| Formula | Symmetry | Method | Calculated electronic band gap [eV] |
|---|---|---|---|
| RbNbOCl4 | C2 | HSE06+D3 | 3.8 |
| CuAuI2 | C2/m, No. 12 | HSE06 hybrid DFT | 2.2 |
| TcO3F (pertechnetyl fluoride) | P21/c, No. 14 | HSE06 hybrid DFT | 4.3 |
| NaSrNi2N2 | Pmmm, No. 47 | r2SCAN meta-GGA | 0.0 |